Ti2WAl (P4/mmm, no. 123) | PBEsol | lowest zone-centre optic mode frequency (negative when imaginary): 189.4 cm^-1
In6P4AsSb (P3m1, no. 156), germanium dopant on an arsenic site, 1/4 substitution | HSE06 | computed ε(lowest unoccupied) − ε(highest occupied): 0.000 eV
Te6AsP7 (Pm, no. 6) | HSE06+D3(BJ) | computed energy band gap: 0.00 eV
Ga7AlN6P2 (Cm), neutral N vacancy (site 2 of 6), 32-atom cell | HSE06 | computed largest energy gap near the Fermi level: 0.536 eV | computed ε(lowest unoccupied) − ε(highest occupied): 0.000 eV
CaIrSn (P4/nmm, no. 129), (100) facet, 6.6 Å thick film | MACE-MPA-0 (machine-learned potential) | surface energy: 0.78 J/m²
Pd5Se (C2/m, no. 12), (100) facet, 3.8 Å thick film | r²SCAN | work function φ: 4.69 eV
Co2ZnSn4 (R-3m, no. 166), neutral zinc-on-tin antisite (9-fold site), 28-atom host supercell | LDA | density of electronic states g(E) within roughly 0.4 eV on either side of the Fermi level: 0.620 states/eV per atom
Li3AlGa2O6 (Cm, no. 8), (010) facet, 13.8 Å thick film | HSE06 | E_vac − E_CBM: 3.62 eV
La3NiCu3 (P-1, no. 2), silver dopant on a copper site (next to 2 Cu), 1/12 substitution | HSE06 | density of electronic states g(E) within roughly 0.4 eV on either side of the Fermi level: 0.570 states/eV per atom
Ta8PdPt (P-1) | HSE06 | computed energy band gap: 0.00 eV
Co3CuAl4 (P2/m, no. 10), (110) facet, 4.6 Å thick film | r²SCAN | density of electronic states g(E) within roughly 0.2 eV on either side of the Fermi level: 0.440 states/eV per atom | spin polarization near the Fermi level: -17.45 % | largest single-site spin moment (m_max): 0.965 Bohr magnetons
SbSeCl (C2/m, no. 12), 2D slab, 1-layer | PET-MAD-S 1.6+D3(BJ) (machine-learned potential) | cleaving energy: 0.28 J/m²
In2Ga2PSb3 (R-3m), neutral Ga-on-Sb antisite (next to 6 Ga), 32-atom cell | r²SCAN | density of electronic states g(E) within roughly 0.4 eV on either side of the Fermi level: 0.425 states/eV per atom
Y4In2O9 (Cm) | r²SCAN | me*: 0.39 m_0
La6AsP2Se3 (C2/m), neutral P-on-Se antisite (site 1 of 2), 36-atom cell | BEEF-vdW | density of electronic states g(E) within roughly 0.4 eV on either side of the Fermi level: 0.441 states/eV per atom
TaRu3Co2Al4 (Amm2, no. 38), (010) facet, 4.2 Å thick film | r²SCAN (remark: doubtful) | work function φ: 4.60 eV